Simulation summary

Crystal & Space group & Method & Remark & Result \\
\hline
NdTiSbO$_{6}$ & #149 & r²SCANh & 4f moments left out & magnetization M 0.0 μ_B/atom \\
CeBi6O12 & P1 & r²SCANh & - & calculated bandgap 2.3 eV \\